Simulation summary

TiWO₂(PO₄)₂ in #4 by r²SCAN+U -> bulk elastic modulus 61 GPa